- BaScPb (I4/mmm), face: (0 0 1): r²SCAN+rVV10 proportion of the equilibrium crystal habit covered by {001} faces 50 %
- Na2ThP2 (P-3m1), face: (0 0 1): GGA-PBE proportion of the equilibrium crystal habit covered by {001} faces 54 %
- rosiaite (PbSb2O6), face: (0 0 1): r²SCAN proportion of the equilibrium crystal habit covered by {001} faces 33 %